* ordered Hf<sub>0.25</sub>Ti<sub>0.75</sub>Ru [Pmmm, #47]: DFT (r2SCAN) electric field gradient V<sub>zz</sub> at Hf -1.69 ×10²¹ V/m², (V<sub>xx</sub> − V<sub>yy</sub>)/V<sub>zz</sub> at the Hf site 0.09, Hf NQCC (absolute value) 138 MHz, position of the highest-frequency peak in the hafnium NQR spectrum 29.5 MHz
* Tl<sub>2</sub>PbNpS<sub>4</sub> [P2/m, #10]: r²SCAN+rVV10 electric field gradient V<sub>zz</sub> at Pb 4.64 ×10²¹ V/m², (V<sub>xx</sub> − V<sub>yy</sub>)/V<sub>zz</sub> at the Pb site 0.09